{"formula": "Ta17PtLi18O36", "sg": "P3m1", "xc": "DFT (r2SCAN)", "heat of formation [eV/atom]": -2.51}